DFT results

Calculations on an ordered monolayer of the phosphonic acid C18H39O3P (R-PO(OH)2 → RPO3H* + ½ H2, R = octadecyl) on bare Ru(0001) (3.97 molecules per nm², 1 per cell) with rev-vdW-DF2 yield a tail gauche bond count of 0 per cell, an average number of molecule–surface bonds of 3 per molecule and an average adsorbate–substrate bond length d(O–Ru) of 2.25 Å.